r2SCAN+rVV10 predicts that titanium platinum gallium antimonide (Ti2Pt2GaSb) in I-42d (remark: doubtful: it includes the strain energy of another functional's geometry) has a formation energy of -0.9 eV/atom.
WC gives ordered Cs0.5Rb0.5Br in R-3m (under 3 GPa) a calculated smallest direct gap of 4.585 eV.
PBEsol gives intermetallic CoPtNi in Imm2 a formation energy of -0.1 eV/atom.
LDA predicts that Cd2SnSiAs4 in I-42m has a calculated band gap of 0.0 eV.